Computed values

With PBE0-D3(BJ)//ωB97X-D3(BJ), we obtain for the gas-phase dissociative ionization e⁻ + ZnPh2 → ZnPh + Ph⁺ + 2 e⁻ (remark: not checked against measurements) a thermochemical threshold energy at 0 K of 11.66 eV.
With GGA-PBEsol, we obtain for Sc at the [1-100](11-21) STGB in hcp Ru (tilt axis [1-100], boundary plane (11-21)) (one segregated atom for every 0.84 nm² of boundary) (remark: the same calculation in r2SCAN missed its lab check) a segregation energy from a substitutional site in bulk Ru (negative if bound) (most stable site) of -0.61 eV.